compound; space group; method; result
NaMgMnBr5; C2/c; r2SCAN+U+rVV10; valence-band separation Ev1 − Ev2 within the VBM spin channel 0.00 eV
Sm2Zn17; R-3m; DFT (r2SCAN); "shear modulus of elasticity 64.0 GPa; Young's modulus 156 GPa; Poisson's ratio 0.22; volumetric mass density 7.88 g cm⁻³; bulk modulus B 94.1 GPa; A^U 0.03"
RbH2Cl; Pmmn; r2SCAN+rVV10; volume 21.5 Å^3/atom
ErZnGa; P6_3mc; DFT (r2SCAN); "absorption cross section per unit volume of a small sphere in water from 400 to 700 nm 15 μm²/μm³; absorption cross section per unit volume of a small sphere in water from 700 to 1350 nm 2.6 μm²/μm³"
V3Ru; Fm-3m; DFT (r2SCAN); "bare intraband plasma frequency ħω_p 5.90 eV; ħω of the lowest plasmon 10.65 eV; −ε1/ε2 at 633 nm 0.11; solar absorptance αs (opaque) 33 %; visible light transmittance of a 10 nm film 13 %; average interband dielectric loss factor ε″ over the 800–2500 nm band 60"
La2PdIn; P4/mmm; DFT (r2SCAN); "Drude plasma frequency 3.87 eV; rms Fermi velocity ⟨v_F²⟩^(1/2) 4.43 ×10⁵ m/s; electrical resistivity times electron MFP 16.2 ×10⁻¹⁶ Ω m²; minimum plasma frequency 3.41 eV; largest principal plasma frequency 4.08 eV; product of bulk resistivity and mean free path (ρ0λ) along the optimal axis 14.1 ×10⁻¹⁶ Ω m²"
NbVF6; Fm-3m; r2SCAN + SOC; "orbital moment of Nb for c-axis magnetisation -0.056 μ_B; orbital moment of V for c-axis magnetisation -0.024 μ_B; μ_orb of Nb (spins ∥ a) -0.072 μ_B; μ_orb of V (spins ∥ a) -0.032 μ_B"
Cs2C2; P-62m; DFT (r2SCAN); "band gap pressure coefficient -1.0 meV/GPa; theoretical change in band gap per unit volumetric strain 0.02 eV; theoretical direct-gap volume deformation potential aV 0.01 eV; bulk modulus B 16.9 GPa"
Ba2MnF6; P-3m1; hybrid DFT (HSE06); largest sphere-integrated Mn moment magnitude 4.25 μ_B
AuGeSe3; C2/m; r2SCAN+rVV10; E_f -0.14 eV atom⁻¹
Ra3Te2Se; P-3m1; r2SCAN+rVV10 shifted to the HSE06 gap; "lowest photon energy with direct absorption coefficient α_dir ≥ 1 μm⁻¹ 2.83 eV; theoretical blueshift of the absorption onset from the bandgap 0.24 eV; lowest photon energy with direct absorption coefficient α_dir ≥ 10 μm⁻¹ 3.14 eV; α at 589 nm (direct transitions only) 0.00 per μm; ideal solar cell efficiency for a 0.5 μm thick absorber with direct absorption only 6.0 %"
TaRhPdPt; I-4m2; DFT (r2SCAN); DOS(EF) 0.55 per eV per atom
NpTeO6; R-3; DFT (r2SCAN); "hull distance 9 meV per atom; cohesive energy 4.90 eV atom⁻¹; volumetric mass density 6.83 g cm⁻³; formation energy with SOC -1.969 eV atom⁻¹"
Na2CuFeO4; P2/m; r2SCAN+U; electron effective mass m* 1.40 m₀
YSc2Ni2; P4/mbm; DFT (r2SCAN); "interband ε2 at 0.5 eV 88; interband ε2 at 0.75 eV 41; interband ε2 at 1 eV 34; interband ε2 at 1.25 eV 30; interband ε2 at 1.5 eV 31; interband ε2 at 2 eV 18"
Zr3Se; P42/n; DFT (r2SCAN); "Drude plasma frequency 1.42 eV; rms Fermi velocity ⟨v_F²⟩^(1/2) 1.57 ×10⁵ m/s; electrical resistivity times electron MFP 41.6 ×10⁻¹⁶ Ω m²; minimum plasma frequency 1.42 eV; largest principal plasma frequency 1.43 eV; product of bulk resistivity and mean free path (ρ0λ) along the optimal axis 39.6 ×10⁻¹⁶ Ω m²"